First-principles data

Compound & System & Theory & Remark & ⁹¹Zr quadrupole coupling constant C$_{Q}$ [MHz] \\
\hline
m-zirconia & $\mathrm{Rh_{Zr}}$, charge -2, spin 1/2, about C1 symmetry, nucleus: Zr with 7 O at 1.98 to 2.27 Å, 3.26 Å from the atom with the most spin & PBEsol on HSE06 geometries & not checked against measurements; this charge is never the stable one & -34.8 \\